Compound, Space group, System, Functional, Remark, Defect formation energy [eV]
Hg3Se2Te4Zn3, Pmm2, "neutral antisite Zn on the Hg sublattice (site 2 of 3), 24-atom supercell, elemental reference states", PET-OMAD-S (machine-learned potential), -, -0.67
Rb2LiLuCl6, Fm-3m, "neutral Cl vacancy, 40-atom cell, from the pure elements", r²SCAN, doubtful: it includes the strain energy of another functional's geometry, 4.77